Simulation summary

Formula; Symmetry; Theory; Theoretical widest gap near the Fermi level [eV]; Theoretical gap between filled and empty levels [eV]
Al3B2P5; R3m, #160; RS-DDH; 1.552; 1.552